DFT results

HSE06 ΔSCF on r2SCAN geometries run on beta-trisilicon tetranitride (No. 176), Ge substitutional on N (GeN), charge -1, on the N site with 3 Si at 1.73 to 1.74 Å, atom: Si with 3 N at 1.75 to 1.77 Å and 1 Ge at 2.21 Å, 1.8 Å from the defect (remark: such values missed their lab check; the frozen core may make Si's shifts 10 to 20% too large) finished: core-level Si 2p binding-energy shift (relative to the perfect crystal) = -1.85 eV
transition-state theory on RPBE-D3(0) on r2SCAN+rVV10 geometries run on O-graphene system (single atom, defect-free sheet, no substrate) (remark: not checked against measurements; bonds of the sheet break open; the atom probably desorbs more easily than it passes; rough, by a factor of ten or more; no tunnelling) finished: log10 of the rate of crossing the barrier through the sheet in s⁻¹ (from where it lands, 25 °C) = -76.0, log10 of the rate of crossing the barrier through the sheet in s⁻¹ (from where it lands, 400 °C) = -26.5
HSE06 on r2SCAN+rVV10 geometries run on wurtzite-type Al0.75Sc0.25N with gallium substituted on 8.33% of the cation sites, (0001) thin film, +2% epitaxial strain, one Al32Sc12Ga4N48 SQS supercell, lowest unconstrained path found for ferroelectric switching of 48 f.u. finished: calculated band gap (at the transition state) = 3.93 eV
LAK + Boltzmann transport with a constant relaxation time run on Pd5GaP (No. 123), r2SCAN-relaxed structure (remark: the same calculation in r2SCAN missed its lab check on Hall coefficients for a constant mean free path; the lattice has imaginary phonons at 295 K in one or more functionals; the mean Hall coefficient's sign depends on the scattering that is assumed) finished: ordinary weak-field Hall coefficient at 295 K (negative if electron-like) (field along a) = 3.33 ×10⁻¹⁰ m³/C, ordinary weak-field Hall coefficient at 295 K (negative if electron-like) (field along c) = 0.852 ×10⁻¹⁰ m³/C, ordinary weak-field Hall coefficient at 295 K (negative if electron-like) (averaged over directions) = 2.50 ×10⁻¹⁰ m³/C
ωB97M-V//ωB97X-D3(BJ) run on gaseous GaCl(OiPr), name: chloro(isopropoxo)gallium finished: Ga 4s share of the orbital emptied by vertical ionization = 38 %, O 2p share of the orbital emptied by vertical ionization = 18 %, Cl 3p share of the orbital emptied by vertical ionization = 17 %, Ga 4p share of the orbital emptied by vertical ionization = 16 %, share of the orbital emptied by vertical ionization that lies outside the free atoms' occupied shells = 7 %, root-mean-square radius of the orbital emptied by vertical ionization = 1.9 Å
PBEsol ΔSCF on r2SCAN+rVV10 geometries run on NiSi(010) (clean surface, Pnma indexing, b = shortest axis), surface Si atom (bonded to H, 4 Ni and Si; 0.2 Å above the adsorbate-free surface's top heavy atom) beside reacted EtSH (split into C2H5S (on Si) and H (on Si)), surface coverage 0.89 nm⁻² (remark: its lab check passed, but had no case like this; the thin slab distorts; the surface is metastable, as it has a lower form; other products may be lower) finished: core-level Si 2p3/2 binding energy (from the Fermi level, calibrated to one measured line) = 99.34 eV, core-level Si 2p3/2 binding-energy shift (relative to the substrate's own line) = -0.43 eV
HSE06 on r2SCAN geometries run on amorphous In-Ga-O with In:Ga = 1:2, O atom (bonded to 2 In and 2 Ga; 2.32 Å from the defect) at an O vacancy (charge 0; the missing O was bonded to 2 In and 1 Ga; nearest metals Ga at 1.6 Å, In at 1.9 Å, In at 2.4 Å, Ga at 3.0 Å and Ga at 3.4 Å) (remark: such values missed their lab check; a learned potential made the glass) finished: quadrupole coupling C_Q of ¹⁷O = 3.53 MHz
DFT-r2SCAN run on Si4O5N2/Si(001) interface with a nearby nitrogen vacancy, 3-coordinated site (all Si) in amorphous Si4O5N2, 2.1 Å away from interface 1 (remark: one site in one model; the defect moves or rebonds away from this site; not converged with the cell's size; the same calculation in HSE06 missed its lab check) finished: transition level above valence band of Si (+1/0) = 0.40 eV
PBE0-D3(BJ)/SMD//B3LYP-D4 with no outer waters run on displacement of 2 H2O from [Cd(H2O)7]²⁺(aq) by C6H5N3(aq) to form [Cd(C6H5N3)(H2O)5]²⁺(aq), ligand, in any protonation state: benzotriazole (remark: the same calculation in ωB97M-V/SMD missed its lab check; the method's mean absolute error on like measurements is 8.8 log units) finished: log10 of the binding constant at 25 °C = 2.4
harmonic transition-state theory on optB88-vdW//rev-vdW-DF2 run on reaction CH2CCH2* + O* → CH2CCH* + OH* on the Mo(321) surface (remark: the same calculation in rev-vdW-DF2 missed its lab check on barriers) finished: log10 of the forward rate constant in s⁻¹ (200 °C, per site at unit coverages) = 1.4, log10 of the forward rate constant in s⁻¹ (300 °C, per site at unit coverages) = 3.5, log10 of the forward rate constant in s⁻¹ (400 °C, per site at unit coverages) = 4.9, log10 of the backward rate constant in s⁻¹ (300 °C, per site at unit coverages) = 3.0
PBEsol on r2SCAN geometries run on a-HfO2 and a-SiO2 between two TiN(001) electrodes (+1.7 O/nm²), O vacancy (4.5 Å into the amorphous HfO2 from the electrode's outer plane; nearest its centre are Hf at 2.0 Å, Hf at 2.1 Å and Hf at 2.1 Å) in a stack (remark: atoms' shifts narrowly missed their lab check; one small model of the interface; a lower structure may be missing) finished: initial-state Hf 4f binding-energy shift caused by the defect (one atom 2.0 Å from the defect's centre) = 0.15 eV, initial-state Hf 4f binding-energy shift caused by the defect (one atom 2.1 Å from the defect's centre, the lower in value of 2 sorts there) = -0.28 eV, initial-state Hf 4f binding-energy shift caused by the defect (one atom 2.1 Å from the defect's centre, the higher in value of 2 sorts there) = -0.02 eV, initial-state O 1s binding-energy shift caused by the defect (one atom 2.4 Å from the defect's centre) = 0.06 eV, initial-state O 1s binding-energy shift caused by the defect (one atom 2.6 Å from the defect's centre) = 0.11 eV, initial-state O 1s binding-energy shift caused by the defect (one atom 2.7 Å from the defect's centre) = 0.18 eV
r2SCAN on HSE06 geometries run on wurtzite gallium(III) nitride, Mg substitutional on Ga next to a missing N atom (MgGa–VN), charge +1, spin 1/2, about Cs symmetry, nucleus: Ga with 4 N at 1.93 to 1.98 Å, 3.06 Å from the atom with the most spin, mean of 2 alike, the lower in isotropic coupling's size of 2 such (remark: this charge is never the stable one; rough, as it's sensitive to the k-mesh; the isotropic part lacks core polarization; in a test radical the isotropic part was over 25% off the all-electron value) finished: isotropic ⁶⁹Ga hyperfine coupling a = 24.0 MHz, axial ⁶⁹Ga hyperfine coupling b (A∥ = a + 2b) = 1.96 MHz